First-principles data

| Formula | Case | Theory | Remark | Oxygen-17 quadrupolar coupling C_Q [MHz] |
|---|---|---|---|---|
| InGaZnO<sub>4</sub> (amorphous, low density, 5.53 g/cm³) | O atom (bonded to 2 In and 2 Ga; 3.88 Å from the defect) at an O vacancy holding two H (charge +2; as one H on metal and a hydroxyl; the missing O was bonded to 2 In, 1 Ga and 1 Zn; nearest metals Ga at 1.7 Å, Zn at 2.0 Å, In at 2.6 Å, In at 2.9 Å and Ga at 3.1 Å) | HSE06 on r2SCAN geometries | such values missed their lab check; a learned potential made the glass | -2.55 |